Crystal	Space group	Theory	Remark	Result
ZnCuPdLa	R3m	DFT (PBEsol)	-	c13 55.74 GPa; c33 115.2 GPa; c44 24.48 GPa; ν (Hill average) 0.334; polycrystalline longitudinal sound velocity 3.941 km/s; polycrystalline shear wave velocity 1.969 km/s
AgTlSe	P4/nmm	LDA+SOC	doubtful: the gap is so narrow that the bands may be crossed or inverted	calculated E_g 0.06 eV
chalcopyrite LiInSe2	I-42d	r2SCAN meta-GGA	-	E_f -1.06 eV/atom
GaLuO₃	Pm-3m	DFT (PBEsol)	-	average volume per atom 10.8 A^3/atom